First-principles data

TaWS4 [P-6m2, No. 187], point defect Sb_{W}, 1 in 4; SCAN (remark: doubtful); DOS within ~0.4 eV of E_F 0.428 states/eV per atom
RuIrCo [P3m1, No. 156], point defect Ru_{Co}⁰, 27-atom cell; DFT (LDA); average outward relaxation of the first-neighbor shell around the defect 0.010 Å; maximum host-atom displacement 0.040 Å
LaNiBN [P4/nmm], (001) surface, 7.4 Å film; DFT-PBEsol; computed energy band gap 0.0 eV [expt.: bulk LaNiBN (P4/nmm): band gap = 0 eV (a metal, no gap)]
CuAu-I GaAlAs2; HSE06@PBE; computed energy band gap 1.6 eV
Ag2TaSbO6 [R-3]; DFT-PBE (remark: doubtful); length of lattice vector c 13.84 Å
Hf2TaC3 [C2/m], (100) surface, 20.4 Å film; DFT-PBEsol (remark: doubtful: the k-mesh, or the interpolation on it, may be too coarse); DOS within ~0.2 eV of E_F 0.218 states/eV per atom
Ca4SeS3O12 [Pm, No. 6]; DFT-r2SCAN (remark: doubtful: it includes the strain energy of another functional's geometry); mixing enthalpy with respect to Pnma CaSeO3 and Pnma CaSO3 3.921 meV atom⁻¹
InGaPSb [Pm, No. 6]; DFT-PBEsol; mean P–neighbor distance (4 nearest neighbors) 2.500 Å